crystal	case	theory	remark	¹³C Fermi contact term a [MHz]	anisotropic ¹³C HFC A_aniso (A∥ = A_iso + 2A_aniso) [MHz]	∫(ρ↑ − ρ↓) dV over the atom's Voronoi cell [electrons]
cubic diamond (C)	Se_C, charge -1, spin 1/2, about Cs symmetry, nucleus: C with 4 C at 1.53 to 1.59 Å, 2.7 Å from the atom with the most spin, mean of 2 alike	DD-PBE0 on HSE06 geometries	this charge is never the stable one; probably depends on the cell's size	71.4	0.42	0.015